Computed values

Formula & System & Method & Remark & Greatest recoil energy of any of the slab's H atoms [eV] \\
\hline
NH$_{2}$/NH-terminated amorphous Si$_{3}$N$_{4}$ after structural rearrangement & one impact of a neutral 25 eV Ar atom, incident along the normal, on a line that passes 1.32 Å from N 3.1 Å below the top and 1.86 Å from N 2.8 Å below the top, slab at 0 K & r2SCAN molecular dynamics & one trajectory, not a mean; a learned potential made the glass & 0.76 \\